Crystal	Symmetry	Case	Theory	Remark	Substitution energy [eV]
NbSrNO2	P4mm	substitutional La on the Sr site, 1/8 substitution	GGA-PBEsol	-	-0.91
L10 PtNi	-	substitutional Ir on the Pt site, 1/16 substitution	MACE-MPA-0 (machine-learned potential)	-	0.33
hafnium ruthenium germanide HfRuGe	Cc	substitutional Bi on the Ge site (next to 3 Hf and 6 Ru), 1/12 substitution	HSE	-	2.18
ordered GaP0.75As0.25	Pm	substitutional Si on the P site (site 5 of 6), 1/12 substitution	HSE	doubtful: it includes the strain energy of another functional's geometry	2.16
Hf5Ti2C7	C2/m	N substituting for C (site 2 of 4), 1 in 21	r²SCAN	-	-2.26
lanthanum platinum palladium silicide LaPt2PdSi2	C2/m	substitutional Al on the Pt site, 1/8 substitution	r²SCAN	-	1.56
zirconium titanium vanadium nitride Zr2Ti2VN5	R-3m	substitutional Sn on the Zr site, 1/8 substitution	GGA-PBEsol	doubtful: the cells may differ in a second way, such as a distortion that only some of them made, so their differences needn't come from the stated change	6.33
cubic perovskite TiSrO3	-	substitutional Lu on the Ti site, 1/8 substitution	r²SCAN	-	2.93